Computed values

Within r2SCAN+rVV10, a Pb₆S₅(010) slab (C2/m) is found to have a surface energy of 0.37 J/m2.